the transition state of the gas-phase protolysis MoCl4 + HBr → MoBrCl3 + HCl, triplet path; ωB97X-D3(BJ); Mo-Cl distance (breaking bond): 2.51 Å; Mo-Cl Mayer bond order (breaking bond): 0.54; H-Br distance (breaking bond): 2.18 Å; H-Br Mayer bond order (breaking bond): 0.14; Mo-Br distance (forming bond): 2.54 Å; Mo-Br Mayer bond order (forming bond): 0.84
the gas-phase ligand exchange MoCp2Cl2 + Si2H6 → MoHCp2Cl + SiH3SiH2Cl; ωB97X-D3(BJ); Mo-Cl distance (reacting bond in the first reactant): 2.44 Å; Mo-Cl Mayer bond order (reacting bond in the first reactant): 0.91; Hirshfeld charge on the Mo in the first reactant: 0.50 e; Si-H distance (reacting bond in the second reactant): 1.49 Å; Si-H Mayer bond order (reacting bond in the second reactant): 0.95; Hirshfeld charge on the Si at the reaction site in the second reactant: 0.2 e
the gas-phase protolysis MoH(O)2Cl + H2 → MoH2(O)2 + HCl; ωB97X-D3(BJ); Mo-Cl distance (reacting bond in the first reactant): 2.24 Å; Mo-Cl Mayer bond order (reacting bond in the first reactant): 1.00; Hirshfeld charge on the Mo in the first reactant: 0.86 e; H-H distance (reacting bond in the second reactant): 0.76 Å; H-H Mayer bond order (reacting bond in the second reactant): 1.00
vapor-phase ligand metathesis of Mo(C2H5)Cl3 with Zn(C2H5)2 giving Mo(C2H5)2Cl2 and Zn(C2H5)Cl; ωB97X-D3(BJ); Mo-Cl distance (reacting bond in the first reactant): 2.24 Å; Mo-Cl Mayer bond order (reacting bond in the first reactant): 1.08; Hirshfeld charge on the Mo in the first reactant: 0.61 e; Zn-C distance (reacting bond in the second reactant): 1.96 Å; Zn-C Mayer bond order (reacting bond in the second reactant): 0.97; Hirshfeld charge on the Zn in the second reactant: 0.48 e
transition state for the gas-phase ligand-exchange reaction MoHCl3 + SiH4 → MoH2Cl2 + SiH3Cl, triplet path; ωB97X-D3(BJ); Mo-Cl distance (breaking bond): 2.39 Å; Mo-Cl Mayer bond order (breaking bond): 0.65; Si-H distance (breaking bond): 1.74 Å; Si-H Mayer bond order (breaking bond): 0.37; Mo-H distance (forming bond): 1.74 Å; Mo-H Mayer bond order (forming bond): 0.52
gas-phase reaction MoOCl4 + Si(OH)3(Si(OH)3) → MoO(Si(OH)3)Cl3 + SiCl(OH)3, second reactant: a molecular model of an oxygen vacancy, which is an Si-Si bond; surface modeled: silica; ωB97X-D3(BJ); Mo-Cl distance (reacting bond in the first reactant): 2.27 Å; Mo-Cl Mayer bond order (reacting bond in the first reactant): 1.09; Hirshfeld charge on the Mo in the first reactant: 0.82 e; Si-Si distance (reacting bond in the second reactant): 2.32 Å; Si-Si Mayer bond order (reacting bond in the second reactant): 0.88; Hirshfeld charge on the Si at the reaction site in the second reactant: 0.42 e
the reactant complex of the gas-phase protolysis Mo(OH)Cl4 + H2O → Mo(OH)2Cl3 + HCl, doublet; ωB97X-D3(BJ); Mo-Cl distance (bond that the reaction breaks): 2.30 Å; Mo-Cl Mayer bond order (bond that the reaction breaks): 1.04; H-O distance (bond that the reaction breaks): 0.97 Å; H-O Mayer bond order (bond that the reaction breaks): 0.94; Mo-O distance (bond that the reaction forms): 2.27 Å; Mo-O Mayer bond order (bond that the reaction forms): 0.42
the reactant complex of the gas-phase protolysis Mo(NH2)2Cl2 + NH3 → Mo(NH2)3Cl + HCl, triplet; ωB97X-D3(BJ); Mo-Cl distance (bond that the reaction breaks): 2.38 Å; Mo-Cl Mayer bond order (bond that the reaction breaks): 0.94; H-N distance (bond that the reaction breaks): 1.02 Å; H-N Mayer bond order (bond that the reaction breaks): 0.95; Mo-N distance (bond that the reaction forms): 2.21 Å; Mo-N Mayer bond order (bond that the reaction forms): 0.49
transition state of the gas-phase protolysis MoCp2Cl2 + HI → MoCp2ClI + HCl, singlet path; ωB97X-D3(BJ) (remark: spin-contaminated); Mo-Cl distance (breaking bond): 4.54 Å; Mo-Cl Mayer bond order (breaking bond): 0.03; H-I distance (breaking bond): 2.35 Å; H-I Mayer bond order (breaking bond): 0.18; Mo-I distance (forming bond): 4.30 Å; Mo-I Mayer bond order (forming bond): 0.07